{"formula": "m-HfO2", "case": "vacancy-Sn pair (V(O)–Sn(Hf)), on the O site with 3 Hf neighbours at a mean 2.08 Å, net spin 0 μB at charge +2 and 1 μB at charge +1, in a metastable form at charge +1", "xc": "hybrid DFT (HSE06)", "remark": "one charge is never the lowest (negative U); the host also self-traps holes; such energies were too low in their lab check", "vertical emission energy if radiative (hole capture at charge +1) [eV]": 1.80, "vertical photoionization energy (hole release from charge +2) [eV]": 4.93}